Calculated properties

With PBEsol, we obtain for the (11-20) surface of HfZrOsPdSb2 in R3m a surface energy of 1.75 J m-2.

Calculations on Tc2IrN in P-6m2, no. 187 with r2SCAN yield a density of 14.04 g/cm3, an E_compound − E_competing phases of 88 meV/atom, an atomisation energy per atom of 6.26 eV/atom and a total density of states (TDOS) at E_F of 0.71 per eV per atom.

Calculations on CaPb2SnTe4 in R-3m, no. 166 (temperature: 300, mass of: Ca, mass: 72.6) with Boltzmann equation in r²SCAN, with Ca's mass set to 72.6 yield a directionally averaged κ_L at 300 K from the r2SCAN phonon BTE with one element's mass altered of 0.71 W/(m K), a maximum directional κ_L at 300 K from the r2SCAN phonon Boltzmann transport equation with one element's mass modified of 0.75 W/(m K), a lattice thermal conductivity along the least conductive direction at 300 K (BTE, r2SCAN, one element's atomic mass modified) of 0.65 W/(m K), a ratio of maximum to minimum directional lattice thermal conductivity at 300 K from the Boltzmann transport equation with r2SCAN and an altered atomic mass for one element of 1.16, an orientationally averaged lattice thermal conductivity κ_l at 300 K with monoisotopic elements and mass substitution on one species (Peierls–Boltzmann equation, r2SCAN) of 0.71 W/(m K) and a mean relative phonon linewidth at 300 K (BTE, r2SCAN, one element's mass changed) of 7.75 %.

With strained cells' stresses (r²SCAN), we obtain for Ba3GaN3 in P21/c (temperature: 900, bands: hse06, carriers: electrons, doping: 19) a longitudinal elastic constant supplied to AMSET of 84 GPa.

With HSE06+D3, we obtain for Ga2Se5 in I4/m, no. 87 a calculated band-gap energy of 2.28 eV.

Calculations on Pd4Au3Pb in P4/mmm, no. 123 with r2SCAN yield a density of 15.03 g/cm3, an E_compound − E_competing phases of 24 meV/atom, an atomisation energy per atom of 3.85 eV/atom and a total density of states (TDOS) at E_F of 0.42 per eV per atom.

With r2SCAN, we obtain for CaLa(O2)2F in Pnma a net spin moment of 0.00 Bohr magnetons per atom.

Calculations on the (10-12) surface of Ti2V2AlC3 MAX phase with r2SCAN yield an electron work function of 3.77 eV.

With AMSET (on r²SCAN's bands), we obtain for K2MgH4 in I4/mmm (wavelength: 248, thickness: 2000, diameter: 50, bias: 3, gap: HSE06, bands: semilocal) a photodiode electron mobility μ_n of 264.1 cm²/Vs and a mobility μ_p of holes in the photodiode material of 37.0 cm²/Vs.

Calculations on BaGeO2 in Pnma, no. 62 with r²SCAN+rVV10 yield a density of 5.17 g/cm3 and an atomisation energy per atom of 5.31 eV/atom.

Calculations on Ba3LaSb3 in R3c, no. 161 with HSE06 yield a calculated smallest valence-to-conduction band separation at the same k-point of 1.13 eV.

Calculations on Sc4BiS2 in Cmcm, no. 63 with the bands' velocities (r²SCAN, with PBEsol's spin-orbit correction) yield a plasma energy ħω_p (r2SCAN) of 2.07 eV.

Calculations on wurtzite magnesium telluride with G0W0 with spin-orbit coupling yield a calculated band-gap energy of 3.88 eV. When it is measured, the band gap is 3.49 eV (β, wurtzite, direct).

Calculations on La7Y2BiP6S2 in R-3, no. 148 with r2SCAN yield a calculated band-gap energy of 0.00 eV.

Calculations on Zn(NH2)F in I4mm, no. 107 with r2SCAN yield a ΔH_f of -1.04 eV/atom.

Calculations on Sb3AsS6 in Pmc21, no. 26 with DD-r²SCANH with spin-orbit coupling yield a bandgap difference (lowest direct − fundamental, DD-r2SCANH) of 0.00 eV.

With HSE06, on the structure from r²SCAN+U, we obtain for nickel niobate in P21/c, no. 14 an ion-clamped dielectric constant of 5.09.

Calculations on the (11-1) surface of MgZr4N6 in C2/m, no. 12 with PBEsol yield a surface energy of 1.40 J m-2.

With r²SCAN+rVV10, we obtain for cobaltite (cobalt sulfarsenide) (temperature: 300) a phonon thermal conductivity along the c axis at 300 K from r2SCAN Boltzmann transport calculations of 34.83 W/(m K).

Calculations on the (103) surface of Li2Zr3Pt2AuIn3 in I-4m2, no. 119 with r2SCAN yield a surface energy of 1.49 J m-2.

With r2SCAN, we obtain for Ra2SiSb4 in I-42d a density of 5.99 g/cm3, an E_compound − E_competing phases of 52 meV/atom and an atomisation energy per atom of 3.18 eV/atom.

Calculations on the (100) surface of Sr2TiTaO6 in Fm-3m with r²SCAN+rVV10 yield a surface energy of 1.54 J m-2.

With r2SCAN, we obtain for the (331) surface of NbOsSb in F-43m, no. 216 (remark: may be polar) a surface energy of 2.15 J m-2.

Calculations on the (110) surface of LiMg2SbP in Cmcm with r²SCAN+rVV10 yield an electron work function of 3.58 eV.